1. Sc-substituted polar orthorhombic ZrO2 with Sc on 6.25% of cation sites and 1.56% of the O sites vacant to compensate it, (001) film at -3% biaxial strain, one quasi-random Zr30Sc2O63 cell: r²SCAN+rVV10 crystallographic density 6.112 g/cm3, effective polar phonon frequency 326 cm^-1
2. nickel silicide NiSi (space group Pnma), randomly placed interstitial C atoms, 12.0 per 100 lattice sites, begun on the site that a learned potential chose: PBEsol (remark: the interstitials may not be on their most stable site; the lattice partly rebuilt itself on relaxing; a cell changed shape, which a film might not allow) volumetric mass density 5.78 g/cm3, volume dilatation referred to a perfect lattice of as many sites (uncertain by no less than 0.5 percentage points) 8.9 %
3. polar orthorhombic ZrO2 (space group 29) with a cation-site C fraction of 3.12%, stress-free, one quasi-random Zr31CO64 cell: r²SCAN+rVV10 crystallographic density 5.908 g/cm3, effective polar phonon frequency 311 cm^-1
4. polar orthorhombic (Pca21) Hf0.5Zr0.5O2 with La on 6.25% of the cation sites, Sc on 6.25% of the cation sites and compensating vacancies on 3.12% of the O sites, stress-free, one quasi-random Hf14Zr14La2Sc2O62 cell: r²SCAN+rVV10 (remark: the polar phase is strongly distorted) crystallographic density 7.815 g/cm3, effective polar phonon frequency 279 cm^-1
5. Tm-substituted m-phase ZrO2 (P21/c) with a Tm cation fraction of 12.5% and a compensating O-vacancy fraction of 3.12%, stress-free, one quasi-random Zr28Tm4O62 cell: r²SCAN+rVV10 crystallographic density 6.118 g/cm3, effective polar phonon frequency 343 cm^-1
6. intermetallic RhAl (space group Pm-3m), randomly placed interstitial O atoms, 2.8 per 100 lattice sites: PBEsol volumetric mass density 8.06 g/cm3, volume dilatation referred to a perfect lattice of as many sites (uncertain by no less than 0.5 percentage points) 2.7 %
7. HfO2 in the tetragonal P42/nmc phase with 6.25% tellurium substitution on the cation sublattice, stress-free, one quasi-random Hf30Te2O64 cell: r²SCAN+rVV10 (remark: the tetragonal cell is distorted, and is tetragonal only on average) crystallographic density 10.247 g/cm3, effective polar phonon frequency 227 cm^-1
8. t-phase Hf0.5Zr0.5O2 (P42/nmc) with 12.5% Gd (cation-site basis) and 3.12% compensating O vacancies (O-site basis), clamped to the polar phase's (001) plane at 0% biaxial strain, in its own lowest orientation, one quasi-random Hf14Zr14Gd4O62 cell: r²SCAN+rVV10 (remark: the tetragonal cell is distorted, and is tetragonal only on average) crystallographic density 8.192 g/cm3, effective polar phonon frequency 245 cm^-1
9. Cu (space group Fm-3m), randomly placed interstitial H atoms, 12.0 per 100 lattice sites: PBEsol volumetric mass density 9.10 g/cm3, volume dilatation referred to a perfect lattice of as many sites (uncertain by no less than 0.5 percentage points) 3.2 %
10. palladium silicide Pd2Si (space group P-62m), antisite disorder, long-range order parameter 0.90, where 1 is ordered and 0 random: PBEsol (remark: a cell changed shape, which a film might not allow) volumetric mass density 9.48 g/cm3, volume dilatation referred to a perfect lattice of as many sites (uncertain by no less than 0.5 percentage points) 1.3 %
11. t-phase ZrO2 (P42/nmc) with 6.25% Al (cation-site basis) and 1.56% compensating O vacancies (O-site basis), clamped to the polar phase's (001) plane at -2% biaxial strain, in its own lowest orientation, one quasi-random Zr30Al2O63 cell: r²SCAN+rVV10 crystallographic density 6.062 g/cm3, effective polar phonon frequency 256 cm^-1
12. polar orthorhombic (Pca21) HfO2 with Zr on 50% of the cation sites, with the dopants filling adjacent cation planes in turn, normal to the polar phase's a axis, stress-free, Hf16Zr16O64 cell: r²SCAN+rVV10 crystallographic density 8.273 g/cm3, effective polar phonon frequency 310 cm^-1
13. wurtzite BeO with 41.7% Zn on the cation sublattice, stress-free, one quasi-random Be28Zn20O48 cell: r²SCAN+rVV10 crystallographic density 4.647 g/cm3, effective frequency of polar phonons polarized perpendicular to c 516 cm^-1, effective IR-active phonon frequency for E ∥ c 521 cm^-1
14. tetragonal (P42/nmc) HfO2 with Y on 6.25% of the cation sites and compensating vacancies on 1.56% of the O sites, clamped to the polar phase's (001) plane at -3% biaxial strain, in its own lowest orientation, one quasi-random Hf30Y2O63 cell: r²SCAN+rVV10 crystallographic density 10.499 g/cm3, effective polar phonon frequency 215 cm^-1
15. t-phase ZrO2 (P42/nmc) with 6.25% Sr (cation-site basis) and 3.12% compensating O vacancies (O-site basis), clamped to the polar phase's (111) plane at +2% biaxial strain, in its own lowest orientation, one quasi-random Zr30Sr2O62 cell: r²SCAN+rVV10 (remark: the tetragonal cell is distorted, and is tetragonal only on average) crystallographic density 5.833 g/cm3, effective polar phonon frequency 185 cm^-1
16. GaN (wurtzite), Ca content 16.7% and Si content 16.7% of cation sites, stress-free, one quasi-random Ga32Ca8Si8N48 cell: r²SCAN+rVV10 crystallographic density 5.064 g/cm3, effective frequency of polar phonons polarized perpendicular to c 512 cm^-1, effective IR-active phonon frequency for E ∥ c 479 cm^-1
17. w-Al0.75Sc0.25N:(Be,O) with Be substituting 8.33% of cations and O substituting 8.33% of anions, stress-free, one quasi-random Al32Sc12Be4N44O4 cell: r²SCAN+rVV10 crystallographic density 3.306 g/cm3, effective frequency of polar phonons polarized perpendicular to c 618 cm^-1, effective IR-active phonon frequency for E ∥ c 512 cm^-1
18. HfO2 in the tetragonal P42/nmc phase with 6.25% cerium substitution on the cation sublattice, clamped to the polar phase's (001) plane at -3% biaxial strain, in its own lowest orientation, one quasi-random Hf30Ce2O64 cell: r²SCAN+rVV10 crystallographic density 10.567 g/cm3, effective polar phonon frequency 188 cm^-1
19. platinum silicide PtSi (space group Pnma), randomly placed Pt vacancies, 3.0 per 100 lattice sites, or 6% of the Pt sites: PBEsol (remark: the perfect host distorts too) volumetric mass density 12.0 g/cm3, volume dilatation referred to a perfect lattice of as many sites (uncertain by no less than 0.5 percentage points) -2.0 %
20. Ca-substituted polar orthorhombic HfO2 with Ca on 3.12% of cation sites and 1.56% of the O sites vacant to compensate it, (001) film at -1% biaxial strain, one quasi-random Hf31CaO63 cell: r²SCAN+rVV10 crystallographic density 10.404 g/cm3, effective polar phonon frequency 318 cm^-1
21. amorphous Ni50Ta50, without spin: r2SCAN (remark: not checked against measurements; a learned potential made the glass) mass-to-volume ratio 13.91 g/cm3, density of states at the Fermi level 0.83 states/(eV atom)
22. solid Al2(C5H10N)2H4 (C5H10N has SMILES C1CC[N-]CC1), molecular crystal, space group P21/c, 2 formula units per primitive cell: rev-vdW-DF2 dens. 1.123 g/cm3, lattice parameter (unique axis) 6.020 Å, lowest zone-centre optical phonon wavenumber 39 cm^-1
23. HfO2 in the tetragonal P42/nmc phase with 3.12% tellurium substitution on the cation sublattice, stress-free, one quasi-random Hf31TeO64 cell: r²SCAN+rVV10 (remark: the tetragonal cell is distorted, and is tetragonal only on average; the atoms moved further after the cell was relaxed, which leaves some stress) crystallographic density 10.418 g/cm3
24. tetragonal P42/nmc phase of Hf0.5Zr0.5O2 with Ca on 3.12% of the cation sublattice, 1.56% of O sites vacant for charge compensation and a further 3.12% vacant without compensation, stress-free, one quasi-random Zr16Hf15CaO61 cell: r²SCAN+rVV10 crystallographic density 8.047 g/cm3, effective polar phonon frequency 138 cm^-1
25. monoclinic HfO2 (P21/c) alloyed with Al and Nb at 6.25% and 6.25% of the metal sites, respectively, clamped to the polar phase's (001) plane at 0% biaxial strain, in its own lowest orientation, one quasi-random Hf28Al2Nb2O64 cell: r²SCAN+rVV10 crystallographic density 9.659 g/cm3, effective polar phonon frequency 338 cm^-1
26. Lu-substituted m-phase Hf0.5Zr0.5O2 (P21/c) with a Lu cation fraction of 6.25% and a compensating O-vacancy fraction of 1.56%, clamped to the polar phase's (001) plane at -2% biaxial strain, in its own lowest orientation, one quasi-random Hf15Zr15Lu2O63 cell: r²SCAN+rVV10 crystallographic density 8.277 g/cm3, effective polar phonon frequency 363 cm^-1
27. amorphous-phase CoSi, melt-quenched: PBEsol (remark: a learned potential made the glass) mass-to-volume ratio m/V 6.40 g/cm3, volume change from the P213 crystal with as many atoms (uncertain by 0.5 points or more) 7.1 %
28. Hf0.5Zr0.5O2 in the tetragonal P42/nmc phase with 6.25% germanium substitution on the cation sublattice, clamped to the polar phase's (001) plane at +1% biaxial strain, in its own lowest orientation, one quasi-random Hf15Zr15Ge2O64 cell: r²SCAN+rVV10 (remark: the tetragonal cell is distorted, and is tetragonal only on average) crystallographic density 7.972 g/cm3, effective polar phonon frequency 239 cm^-1
29. tetragonal (P42/nmc) ZrO2 with Ti on 18.8% of the cation sites, stress-free, one quasi-random Zr26Ti6O64 cell: r²SCAN+rVV10 (remark: the tetragonal cell is distorted, and is tetragonal only on average) crystallographic density 5.742 g/cm3, effective polar phonon frequency 240 cm^-1
30. polar orthorhombic (Pca21) ZrO2 with La on 6.25% of the cation sites and compensating vacancies on 1.56% of the O sites, (001) film at +1% biaxial strain, one quasi-random Zr30La2O63 cell: r²SCAN+rVV10 crystallographic density 5.956 g/cm3, effective polar phonon frequency 283 cm^-1
31. zirconium nitride ZrN (space group Fm-3m), randomly placed C atoms on N sites, 12.0 per 100 lattice sites, or 24% of the N sites: PBEsol volumetric mass density 7.22 g/cm3, volume dilatation referred to a perfect lattice of as many sites (uncertain by no less than 0.5 percentage points) 2.0 %
32. tetragonal (P42/nmc) ZrO2 with Ge on 12.5% of the cation sites, with the dopants filling adjacent cation planes in turn, normal to the polar phase's b axis, stress-free, Zr28Ge4O64 cell: r²SCAN+rVV10 crystallographic density 6.091 g/cm3, effective polar phonon frequency 270 cm^-1